Simulation summary

* HfZr2TaN in P4/mmm: r²SCAN ⟨V_Bader⟩(Hf) 16.6 Å³, ⟨V_Bader⟩(Zr) 15.7 Å³, ⟨V_Bader⟩(Ta) 30.0 Å³, ⟨V_Bader⟩(N) 11.7 Å³
* La5AlTe4 in I4/m: r2SCAN+rVV10 average volume per atom 34 Å³/atom
* ordered ScIn0.75Al0.25 in P4/mmm: r²SCAN Sc 3d PDOS at EF (states/eV/Sc atom) 0.80, In 5s PDOS at EF (states/eV/In atom) 0.018, In 5p PDOS at EF (states/eV/In atom) 0.19, Al 3p PDOS at EF (states/eV/Al atom) 0.16
* Rh2SnBi in Pmc21: r²SCAN electronic density of states N(EF) with SO coupling 0.22 per eV per atom
* ScMgPtIn in F-43m: r²SCAN bulk modulus B0 99 GPa
* Ca3Mg in P63/mmc: r²SCAN shortest Ca–Ca bond length 3.65 angstrom, distance between the nearest calcium and magnesium atoms 3.69 angstrom
* CuN2F2 in C2/m: r2SCAN+rVV10 ⟨V_Bader⟩(Cu) 9.9 Å³, ⟨V_Bader⟩(N) 15.5 Å³, ⟨V_Bader⟩(F) 13.8 Å³
* Chevrel-phase NaMo6Se8: r²SCAN interband ε2 averaged over 800–2500 nm 8.2